First-principles data

Within optB88-vdW//rev-vdW-DF2, Al–Cl bond cleavage in adsorbed AlCpCl2 to AlCpCl* + Cl* on IrAl(110) with mixed Al/Ir termination (remark: the same calculation in rev-vdW-DF2 missed its lab check; an adsorbate's ring lies on the surface, and has nearly left its metal; the saddle has no imaginary mode on a rigid slab) is found to have an activation energy from the adsorbed reactant of 0.40 eV.
the reaction CH2CCH* → CH2CC* + H* on Al-terminated Ni2Al3(10-11) was studied in r²SCAN+rVV10//rev-vdW-DF2 (remark: the same calculation in rev-vdW-DF2 missed its lab check), where its activation energy from the adsorbed reactant equals 1.62 eV.
the reaction NiCl2* → NiCl* + Cl* on Ni/Si-terminated NiSi(111) precovered with 2.6 Si per nm² (1.16 nm² cell) was studied in optB88-vdW//rev-vdW-DF2 (remark: the same calculation in rev-vdW-DF2 missed its lab check on clean surfaces' barriers; it may split as it lands), where its activation energy from the adsorbed reactant equals 0.23 eV.
the dissociation step *CHCHCCHCHCHCO → *CHCHCHCCHCH + *CO on the (100) facet of Rh was studied in r²SCAN+rVV10//rev-vdW-DF2 (remark: the same calculation in rev-vdW-DF2 missed its lab check), where its activation energy from the adsorbed reactant equals 0.98 eV.
Within optB88-vdW//rev-vdW-DF2, CH3CH2CH2CH3* → CH3CH2CH2CH2* + H* on Si-terminated HfSi(210) (b < c < a) (remark: the same calculation in rev-vdW-DF2 missed its lab check) is found to have an activation energy from the adsorbed reactant of 1.09 eV and a transition-state energy relative to the gas-phase reactant of 0.47 eV.
the reaction Mo((CH3)3CN)2(N(CH3)2)2* → Mo((CH3)3CN)2(N(CH3)2)* + N(CH3)2* on Si-terminated tetragonal MoSi2(112) precovered with 4.8 CH3 per nm² (1.65 nm² cell) was studied in optB88-vdW//rev-vdW-DF2 (remark: the same calculation in rev-vdW-DF2 missed its lab check on clean surfaces' barriers; the surface itself rearranges; the layer rearranges into a higher form than its reference, and a lower one may exist), where its activation energy from the adsorbed reactant equals 1.81 eV and its transition-state energy relative to the gas-phase reactant equals 0.95 eV.
Within optB88-vdW//rev-vdW-DF2, the reaction Co(CH3CH(CH3)NCHCNCH(CH3)CH3)(iPr-dad)* → Co(iPr-dad)* + CH3CH(CH3)NCHCNCH(CH3)CH3* on Co/Si-terminated CoSi2(110) (iPr-dad: 1,4-diisopropyl-1,4-diazabutadiene) (remark: the same calculation in rev-vdW-DF2 missed its lab check) is found to have an activation energy from the adsorbed reactant of 1.01 eV.
Within rev-vdW-DF2, the reaction Pt(CH2)(CH3)2(Cp)* → Pt(CH3)2(Cp)* + CH2* on Pt(111) (remark: this method missed its lab check; an adsorbate's ring lies on the surface, and has nearly left its metal) is found to have an activation energy from the adsorbed reactant of 0.25 eV.
the reaction HCO* → CH* + O* on Al/Cu-terminated η2-CuAl(001) (axes b < c < a) was studied in rev-vdW-DF2 (remark: this method missed its lab check), where its activation energy from the adsorbed reactant equals 0.62 eV.
Within RPBE//rev-vdW-DF2, the reaction Al(N(CH3)2)2(iPr-amd)* → Al(N(CH3)2)2* + iPr-amd* on Al-terminated NiAl(100) (iPr-amd: N,N'-diisopropylacetamidinate) is found to have an activation energy from the adsorbed reactant of 0.44 eV and a transition-state energy relative to the gas-phase reactant of 0.48 eV.
the reaction Hf(N(CH3)2)3Cp(NH)* → Hf(N(CH3)2)2Cp(NH)* + N(CH3)2* on Hf/N-terminated HfN(100) was studied in rev-vdW-DF2 (remark: this method missed its lab check), where its activation energy from the adsorbed reactant equals 0.47 eV.
HCOOH* → HCO* + OH* over Ru(0001) precovered with acetylacetonate at 2.5 nm⁻² (1.59 nm² cell, acac: acetylacetonate) was studied in rev-vdW-DF2 (remark: this method missed its lab check on clean surfaces' barriers), where its activation energy from the adsorbed reactant equals 0.15 eV.
the reaction Ti(N(CH3)2)2Cl2* → Ti(N(CH3)2)2Cl* + Cl* on Si-terminated C54-TiSi2(111) precovered with 13.9 H per nm² (1.36 nm² cell) was studied in rev-vdW-DF2 (remark: this method missed its lab check on clean surfaces' barriers; the surface itself rearranges; may include a further rebuilding of the surface), where its activation energy from the adsorbed reactant equals 0.96 eV.
Within r²SCAN+rVV10//rev-vdW-DF2, the reaction Rh(PF3)* → Rh* + PF3* on Al/Rh-terminated RhAl(110) precovered with 11.9 Al per nm² (1.01 nm² cell) (remark: the same calculation in rev-vdW-DF2 missed its lab check on clean surfaces' barriers) is found to have an activation energy from the adsorbed reactant of 0.93 eV, a reverse reaction barrier with respect to separately adsorbed products of 0.42 eV and a TS energy shift, covered minus clean surface, gas-referenced of -2.45 eV.
N2O* → NO* + N* on Ir(111) precovered with 2.9 CH2CHCH2/nm² (1.03 nm² cell) was studied in optB88-vdW//rev-vdW-DF2 (remark: the same calculation in rev-vdW-DF2 missed its lab check on clean surfaces' barriers; the barrier may be far too high, as the path may not begin at the reactant's lowest pose), where its activation energy from the adsorbed reactant equals 0.84 eV, its reverse reaction barrier with respect to separately adsorbed products equals 1.88 eV, its transition-state energy relative to the gas-phase reactant equals -0.15 eV and its TS energy shift, covered minus clean surface, gas-referenced equals 0.06 eV.
Within rev-vdW-DF2, the reaction Rh(CH2CHCH2)(CO)2* → Rh(CH2CCH2)(CO)2* + H* on Si-terminated MnP-type RhSi(011) (axes b < a < c) precovered with 7.6 CH3 per nm² (1.58 nm² cell) (remark: this method missed its lab check on clean surfaces' barriers; the layer rearranges into a higher form than its reference, and a lower one may exist; the barrier may be far too high, as the path may not begin at the reactant's lowest pose; the search may have missed a lower arrangement of the layer; the barrier may be too low, as DFT didn't follow the whole path) is found to have an activation energy from the adsorbed reactant of 2.05 eV.